Calculated properties

| Formula | Space group | Theory | Calculated E$_{gap}$ [eV] |
|---|---|---|---|
| Bi$_{2}$CuO$_{7}$S | C2/c | r²SCAN+U | 2.4 |